Calculated properties

Crystal	System	Method	d(H_ads–Rh_surf), shortest [Å]	d(H–H) in the adsorbate [Å]
H2 adsorbed on Rh(111) precovered with 11.9 F per nm²	1.01 nm² cell	rev-vdW-DF2	1.79	0.84